Calculated properties

- Mo6Mn2Co4C (Fd-3m): PBE magnetic moment per atom 0.20 Bohr magnetons per atom
- Co2Te2O9 (Fdd2): r²SCAN magnetic moment per atom 0.23 Bohr magnetons per atom
- Ca2MnVO6 (P4/mmm): PBE magnetic moment per atom 0.28 Bohr magnetons per atom
- perovskite-type Mn4C: optB86b-vdW (remark: doubtful) magnetic moment per atom 0.02 Bohr magnetons per atom
- Ni7Pd (Fm-3m): WC magnetic moment per atom 0.61 Bohr magnetons per atom
- Fe2CoNiB4 (Pm), +1% biaxial strain in the (001) plane: vdW-DF magnetic moment per atom 0.16 Bohr magnetons per atom
- VWMo2S8 (P3m1): PBE magnetic moment per atom 0.07 Bohr magnetons per atom
- manganese aluminum (MnAl) (Pm-3m): WC magnetic moment per atom 0.92 Bohr magnetons per atom
- TaCrC2 (P4/mmm), on the lattice of TaMoC2: WC magnetic moment per atom 0.57 Bohr magnetons per atom
- MnPtAs (F-43m): r²SCAN magnetic moment per atom 1.37 Bohr magnetons per atom
- LiNbO3-type TiFeO3: WC magnetic moment per atom 0.80 Bohr magnetons per atom
- NaNiInF6 (P321): PBE+U magnetic moment per atom 0.22 Bohr magnetons per atom